Simulation summary

Within LAK on r2SCAN geometries, an O atom (bonded to 2 In and 1 Ga; 3.34 Å from the defect) at interstitial H (charge -1; as a hydroxyl; nearest metals Ga at 2.5 Å, Ga at 2.6 Å, In at 2.6 Å, Ga at 2.8 Å and In at 2.8 Å) in indium gallium oxide (amorphous, 1 In per 2 Ga) (remark: such values missed their lab check; a learned potential made the glass; metals trap two of the electrons, and in HSE06 such forms are almost never as stable as charge +1; includes a lasting rearrangement of the glass) is found to have a ¹⁷O quadrupolar coupling constant C_Q of 4.96 MHz.
Within LAK on r2SCAN geometries, an O atom (bonded to 3 Ga; 3.65 Å from the defect) at an O vacancy holding two H (charge +2; as one H on metal and a hydroxyl; the missing O was bonded to 1 In, 1 Ga and 1 Zn; nearest metals Ga at 2.1 Å, Zn at 2.2 Å, In at 2.7 Å, Ga at 2.8 Å and Zn at 3.1 Å) in amorphous In-Ga-Zn oxide (In:Ga:Zn = 1:4:1) (remark: such values missed their lab check; a learned potential made the glass) is found to have a ¹⁷O quadrupolar coupling constant C_Q of 4.37 MHz.
An O atom (bonded to 1 Ga and 2 Zn at 1.82 to 1.91 Å) in amorphous In-Ga-Zn oxide (In:Ga:Zn = 1:1:2) (defect-free, quenched sample 8) was studied in HSE06 on r2SCAN geometries (remark: such values missed their lab check; a learned potential made the glass), where its ¹⁷O quadrupolar coupling constant C_Q equals 4.64 MHz.
Within HSE06 on r2SCAN geometries, an O atom (bonded to 3 In; 3.70 Å from the defect) at an O vacancy (charge 0; the missing O was bonded to 1 In, 2 Ga and 1 Zn; nearest metals Ga at 1.8 Å, In at 1.8 Å, Zn at 2.5 Å, Ga at 2.5 Å and Ga at 3.5 Å) in amorphous In-Ga-Zn oxide (In:Ga:Zn = 3:2:1) (remark: such values missed their lab check; a learned potential made the glass) is found to have a ¹⁷O quadrupolar coupling constant C_Q of -4.81 MHz.
Within HSE06 on r2SCAN geometries, an O atom (bonded to 3 Zn; 2.99 Å from the defect) at an O vacancy (charge +2; the missing O was bonded to 1 Ga and 3 Zn; nearest metals Zn at 2.1 Å, Zn at 2.3 Å, Zn at 2.5 Å, Ga at 3.1 Å and Zn at 3.3 Å) in amorphous Ga-Zn oxide (Ga:Zn = 1:2) (remark: such values missed their lab check; a learned potential made the glass; includes a lasting rearrangement of the glass) is found to have a ¹⁷O quadrupolar coupling constant C_Q of 6.19 MHz.
Within r2SCAN meta-GGA, an O atom (bonded to 3 In and 1 Zn at 1.97 to 2.21 Å) in amorphous indium gallium zinc oxide with an atomic ratio of In:Ga:Zn = 3:1:1 (defect-free, quenched sample 7) (remark: such values missed their lab check; a learned potential made the glass) is found to have a ¹⁷O quadrupolar coupling constant C_Q of 2.65 MHz and a quadrupole asymmetry parameter η of 0.87.
Within LAK on r2SCAN geometries, an O atom (bonded to 1 In and 2 Ga; 2.74 Å from the defect) at interstitial H (charge -1; as H on metal; nearest metals Ga at 1.8 Å, In at 1.9 Å, Ga at 2.5 Å, Ga at 2.9 Å and Ga at 3.1 Å) in indium gallium oxide (amorphous, 2 In per 1 Ga) (remark: such values missed their lab check; a learned potential made the glass; usually not the lowest form at this charge) is found to have a ¹⁷O quadrupolar coupling constant C_Q of -4.94 MHz.
Within HSE06 on r2SCAN geometries, an O atom (bonded to 2 Ga and 1 Zn; 2.83 Å from the defect) at interstitial H (charge -1; as H on metal; nearest metals Ga at 1.6 Å, Ga at 2.5 Å, Ga at 2.9 Å, Ga at 3.0 Å and Ga at 3.2 Å) in gallium zinc oxide (amorphous, 2 Ga per 1 Zn) (remark: such values missed their lab check; a learned potential made the glass; usually not the lowest form at this charge) is found to have a ¹⁷O quadrupolar coupling constant C_Q of 6.23 MHz.
An O atom (bonded to 1 Ga and 2 Zn; 3.14 Å from the defect) at an O vacancy (charge 0; the missing O was bonded to 1 Ga and 3 Zn; nearest metals Zn at 1.6 Å, Zn at 1.6 Å, Zn at 1.9 Å, Ga at 2.2 Å and Ga at 3.2 Å) in gallium zinc oxide (amorphous, 1 Ga per 1 Zn) was studied in LAK on r2SCAN geometries (remark: such values missed their lab check; a learned potential made the glass), where its ¹⁷O quadrupolar coupling constant C_Q equals 4.78 MHz.
Within HSE06 on r2SCAN geometries, an O atom (bonded to 3 In and 1 Zn; 3.24 Å from the defect) at an O vacancy holding two H (charge +2; as one H on metal and a hydroxyl; the missing O was bonded to 4 In; nearest metals In at 2.1 Å, In at 2.3 Å, In at 2.3 Å, In at 2.7 Å and Zn at 3.7 Å) in indium zinc oxide (amorphous, 2 In per 1 Zn) (remark: such values missed their lab check; a learned potential made the glass) is found to have a ¹⁷O quadrupolar coupling constant C_Q of -2.14 MHz.
Within LAK on r2SCAN geometries, an O atom (bonded to 1 Ga and 3 Zn; 2.99 Å from the defect) at an O vacancy with one H 3.2 Å away (charge -1; as H on metal; the missing O was bonded to 1 In, 1 Ga and 2 Zn; the metals nearest to the vacant site are Ga at 1.5 Å, In at 1.9 Å, Zn at 2.2 Å, In at 3.0 Å and In at 3.6 Å) in amorphous In-Ga-Zn oxide (In:Ga:Zn = 2:1:2) (remark: such values missed their lab check; a learned potential made the glass; metals trap two of the electrons, and in HSE06 such forms are almost never as stable as charge +1) is found to have a ¹⁷O quadrupolar coupling constant C_Q of -3.74 MHz.
An O atom (bonded to 3 Ga; 2.55 Å from the defect) at interstitial H (charge +1; as a hydroxyl; nearest metals Ga at 2.5 Å, Ga at 2.5 Å, Ga at 2.6 Å, Ga at 2.8 Å and Ga at 2.8 Å) in amorphous form of Ga2O3 was studied in HSE06 on r2SCAN geometries (remark: such values missed their lab check; a learned potential made the glass), where its ¹⁷O quadrupolar coupling constant C_Q equals 5.21 MHz.
An O atom (bonded to 2 In and 2 Zn; 3.29 Å from the defect) at interstitial H (charge +1; as a hydroxyl; nearest metals Zn at 2.3 Å, Zn at 2.5 Å, Zn at 2.5 Å, Zn at 2.6 Å and Ga at 2.8 Å) in amorphous In-Ga-Zn oxide (In:Ga:Zn = 2:1:3) was studied in r2SCAN meta-GGA (remark: such values missed their lab check; a learned potential made the glass), where its ¹⁷O quadrupolar coupling constant C_Q equals -2.57 MHz and its quadrupole asymmetry parameter η equals 0.85.
Within r2SCAN meta-GGA, an O atom (bonded to 4 Zn; 2.49 Å from the defect) at an O vacancy holding one H (charge -1; as H on metal; the missing O was bonded to 4 Zn; nearest metals Zn at 1.9 Å, Zn at 1.9 Å, Zn at 2.0 Å, Zn at 2.5 Å and In at 3.0 Å) in indium zinc oxide (amorphous, 1 In per 5 Zn) (remark: such values missed their lab check; a learned potential made the glass; it may ionize in a larger cell; metals trap two of the electrons, and in HSE06 such forms are almost never as stable as charge +1) is found to have a ¹⁷O quadrupolar coupling constant C_Q of 1.67 MHz and a quadrupole asymmetry parameter η of 0.16.
Within LAK on r2SCAN geometries, an O atom (bonded to 4 In; 3.70 Å from the defect) at an O vacancy holding two H (charge +2; as one H on metal and a hydroxyl; the missing O was bonded to 4 In; nearest metals In at 2.2 Å, In at 2.2 Å, In at 2.2 Å, In at 2.7 Å and In at 3.8 Å) in indium gallium oxide (amorphous, 3 In per 1 Ga) (remark: such values missed their lab check; a learned potential made the glass) is found to have a ¹⁷O quadrupolar coupling constant C_Q of 1.80 MHz.
Within HSE06 on r2SCAN geometries, an O atom (bonded to 2 In and 1 Ga; to 2 In, 1 Ga and 1 Zn without the defect; 1.50 Å from the defect) at interstitial H (charge +1; as a hydroxyl; nearest metals Zn at 2.3 Å, Zn at 2.4 Å, Zn at 2.5 Å, Ga at 2.6 Å and In at 2.9 Å) in a-InGaZnO4 obtained at a quenching rate of 3 K ps⁻¹ (remark: such values missed their lab check; a learned potential made the glass; includes a lasting rearrangement of the glass) is found to have a ¹⁷O quadrupolar coupling constant C_Q of -3.61 MHz.
An O atom (bonded to 4 In; 3.09 Å from the defect) at an O vacancy holding two H (charge +2; as one H on metal and a hydroxyl; the missing O was bonded to 3 In; nearest metals In at 2.0 Å, In at 2.3 Å, In at 2.7 Å, Zn at 2.8 Å and In at 3.5 Å) in indium zinc oxide (amorphous, 5 In per 1 Zn) was studied in LAK on r2SCAN geometries (remark: such values missed their lab check; a learned potential made the glass), where its ¹⁷O quadrupolar coupling constant C_Q equals -1.75 MHz.
Within HSE06 on r2SCAN geometries, an O atom (neighbours In at 2.14 Å (which has 5 O), In at 2.15 Å (6 O), In at 2.21 Å (5 O), In at 2.38 Å (6 O); 2.42 Å from the defect) at an O vacancy (charge 0; the missing O was bonded to 4 In; nearest metals In at 2.0 Å, In at 2.2 Å, In at 2.5 Å, In at 2.5 Å and In at 3.4 Å) in amorphous form of In2O3 (remark: such values missed their lab check; a learned potential made the glass; it may ionize in a larger cell) is found to have a ¹⁷O quadrupolar coupling constant C_Q of 2.89 MHz and a quadrupole asymmetry parameter η of 0.48.
Within HSE06 on r2SCAN geometries, an O atom (bonded to 3 In and 1 Zn at 2.08 to 2.30 Å) in amorphous indium gallium zinc oxide with an atomic ratio of In:Ga:Zn = 5:1:6 (defect-free, quenched sample 5) (remark: such values missed their lab check; a learned potential made the glass) is found to have a ¹⁷O quadrupolar coupling constant C_Q of 4.53 MHz.
An O atom (bonded to 3 In and 1 Zn; 3.81 Å from the defect) at interstitial H (charge -1; as H on metal; nearest metals In at 1.9 Å, In at 2.0 Å, In at 2.6 Å, In at 3.2 Å and In at 3.5 Å) in amorphous In-Zn oxide (In:Zn = 1:1) was studied in LAK on r2SCAN geometries (remark: such values missed their lab check; a learned potential made the glass; usually not the lowest form at this charge), where its ¹⁷O quadrupolar coupling constant C_Q equals 2.88 MHz.
Within r2SCAN meta-GGA, an O atom (bonded to 1 In and 2 Ga; 2.65 Å from the defect) at an O vacancy holding one H (charge +1; as H on metal; the missing O was bonded to 3 In and 1 Ga; nearest metals Ga at 1.9 Å, In at 2.3 Å, In at 2.6 Å, In at 2.7 Å and Ga at 3.6 Å) in indium gallium oxide (amorphous, 1 In per 1 Ga) (remark: such values missed their lab check; a learned potential made the glass) is found to have a ¹⁷O quadrupolar coupling constant C_Q of 4.94 MHz and a quadrupole asymmetry parameter η of 0.10.
An O atom (bonded to 2 Ga and 1 Zn; 3.74 Å from the defect) at interstitial H (charge -1; as a hydroxyl; nearest metals Zn at 2.3 Å, Zn at 2.4 Å, Ga at 2.6 Å, In at 2.6 Å and In at 3.0 Å) in amorphous indium gallium zinc oxide with an atomic ratio of In:Ga:Zn = 1:3:2 was studied in HSE06 on r2SCAN geometries (remark: such values missed their lab check; a learned potential made the glass; metals trap two of the electrons, and in HSE06 such forms are almost never as stable as charge +1), where its ¹⁷O quadrupolar coupling constant C_Q equals 5.71 MHz.
Within HSE06 on r2SCAN geometries, an O atom (bonded to 3 Ga at 1.91 to 2.07 Å) in gallium zinc oxide (amorphous, 5 Ga per 1 Zn) (defect-free, quenched sample 6) (remark: such values missed their lab check; a learned potential made the glass) is found to have a ¹⁷O quadrupolar coupling constant C_Q of 4.88 MHz.
Within r2SCAN meta-GGA, an O atom (bonded to 2 In and 2 Zn at 1.91 to 2.18 Å) in amorphous In-Ga-Zn oxide (In:Ga:Zn = 1:1:4) (defect-free, quenched sample 5) (remark: such values missed their lab check; a learned potential made the glass; the sign means little, as η is near 1) is found to have a ¹⁷O quadrupolar coupling constant C_Q of 2.22 MHz and a quadrupole asymmetry parameter η of 0.98.